DFT results

formula  symmetry  case  functional  CBM depth below vacuum [eV]
KScO2  P63/mmc  (11-20) surface, 8.0 Å film  HSE12  0.65
(100)-oriented CsNa₂TaS₄ surface  I4̄2m, no. 121  3.6 Å film  HSE06  2.92
(010)-oriented KNa₂P surface  Pmmn, no. 59  9.6 Å film  PBEsol+D3(BJ)-ATM  2.12
(101̄1)-oriented α-B surface  -  4.0 Å film  SOGGA  5.03
(001)-oriented TiGeO₄ surface  P2₁/c, no. 14  9.8 Å film  r²SCAN  4.70
(100)-oriented CsAlCl₄ surface  Pnma, no. 62  17.5 Å film  r²SCAN  1.10
(112̄0)-oriented Li₂SrSe₂ surface  P3̄m1, no. 164  10.7 Å film  SG4  1.98
Na4SnSe4  P-421c  (101) surface, 10.8 Å film  vdW-DF3-opt1  3.18